Calculated properties

bixbyite scandium oxide, K_Sc center, at the 8a Wyckoff position with 6 O nearest neighbours, average distance 2.12 Å by r²SCAN with HSE06 band edges + a polaron self-interaction correction (remark: such peaks were too low in GaN) → PL peak position for radiative electron capture by the -1 charge state 3.13 eV
gas-phase dissociative ionization e⁻ + Zr(OMe)4(PH3) → Zr(OMe)3(PH3) + OCH3⁺ (rearranged) + 2 e⁻ by B2GP-PLYP-D3(BJ)//ωB97X-D3(BJ) (remark: not checked against measurements) → thermochemical threshold Eth(0 K) 12.02 eV
amorphous In-Ga oxide (In:Ga = 3:1), O atom (bonded to 2 In and 1 Ga at 1.81 to 2.18 Å), defect-free, quenched sample 8 by LAK on r²SCAN geometries (remark: such values missed their lab check; a learned potential made the glass) → oxygen-17 quadrupolar coupling C_Q 2.72 MHz
reactant complex of the gas-phase ligand exchange Al(CH3)2Cl + Al(N(CH3)2)3 → Al(N(CH3)2)(CH3)Cl + Al(N(CH3)2)2(CH3), spin multiplicity 1 by ωB97M-V//ωB97X-D3(BJ) (remark: not checked against measurements) → enthalpy relative to the separated reactants at 298 K -179.3 kJ mol⁻¹
single Ag adatom on bare rutile TiO2(110) by PBEsol (remark: the same calculation in r2SCAN+rVV10 missed its lab check on barriers; the search for paths was incomplete; a saddle lies slightly off the traced path; depends on the slab's thickness) → hopping diffusion barrier E_hop along the lowest-barrier direction 0.209 eV, second-lowest directional hopping barrier for surface diffusion 0.518 eV
In at the coincidence interface of Mo(110) with O-terminated α-quartz SiO2(0001), one solute atom per 1.19 nm², matched at 17:6 surface cells, rotated by 4.7°, SiO2 strained by -0.9% and -4.3% by PBEsol (remark: not checked against measurements; an idealized interface, with no sites tried inside the SiO2; the partner has distorted) → minimum segregation energy over all sites, relative to a substitutional site in bulk Mo (negative if bound) -1.04 eV
the gas-phase ligand exchange TaH2(CH3O)3 + SiH4 → TaH3(CH3O)2 + SiH3OCH3 by r²SCAN-D4 on a saddle from the learned potential OrbMol-v2 (remark: not checked against measurements; DFT didn't confirm this saddle) → saddle-point electronic energy on the singlet PES relative to the reactant asymptote 12.6 kJ mol⁻¹
free-standing Hf0.5Zr0.5O2 slab (parent phase: monoclinic P21/c, orientation: (110), cation layers: 8), ordering: alternating Hf/Zr planes, added O (as peroxide): 3 per face per cell, cell area: 38 Å² by r²SCAN+rVV10 (remark: not checked against measurements) → cation interlayer distance d_1,2, counted from the higher-vacuum-level face 1.469 Å, cation interlayer distance d_2,3, counted from the higher-vacuum-level face 2.121 Å, cation interlayer distance d_3,4, counted from the higher-vacuum-level face 1.529 Å, cation interlayer distance d_4,5, counted from the higher-vacuum-level face 2.110 Å, cation interlayer distance d_5,6, counted from the higher-vacuum-level face 1.506 Å, cation interlayer distance d_6,7, counted from the higher-vacuum-level face 2.166 Å